Simulation summary

When PF surface species on an MoSi2(112) slab (tetragonal, Si-terminated) is calculated with rev-vdW-DF2, the shortest bond from adsorbate P to surface Si is 2.26 Å and the F-P bond length within the adsorbate is 1.65 Å.